{"compound": "Si dangling bond (backed by three N) near the interface of SiO2 on Si3N4 (model 2)", "system": "depth in a-Si3N4 = 5.4 Å, relative to interface 1", "method": "HSE06", "remark": "one site in one model; a metastable level; the defect moves or rebonds away from this site; this method missed its lab check; includes rebonding", "Franck–Condon (vertical) transition level from charge 0 to -1, above E_v of a-Si3N4 [eV]": 4.17, "mass-weighted displacement ΔQ between charge states 0 and -1 [amu^½ Å]": 7.1}